AlMe2Cl adsorbed on α-cristobalite SiO2(101) with 2.4 OSiMe3 and 2.4 OH per nm², non-dissociative adsorption, θ = 0.61 nm⁻² by CCSD(T)-corrected RPA+rSE//r²SCAN+rVV10 (remark: not checked against measurements; distant slab atoms move, so it may depend on the cell's size; one of several forms of this termination; counts from the monomer, though the vapour can be largely dimers) -> binding energy to the surface (negative if bound) -1.14 eV